a layer of atomic F on the Ru(10-10) surface, 10.1 F atoms/nm² by r²SCAN+rVV10 on rescaled rev-vdW-DF2 geometries (remark: the same calculation in rev-vdW-DF2 missed its lab check on pure metals) → mean adsorption energy per adsorbed F atom with respect to gaseous HF minus 0.5 H2, negative = exothermic -0.58 eV